AlBNSb (P-6m2, #187) was studied in vdW-DF-C09, where its softest optical mode frequency at q = 0 (negative if unstable) equals -276.8 cm^-1.